Sc2InAlN4 (P3m1), on the lattice of Sc2GaAlN4 by SevenNet-l3i5 (machine-learned potential) (remark: without LO-TO splitting) => highest zone-center phonon frequency 805 cm⁻¹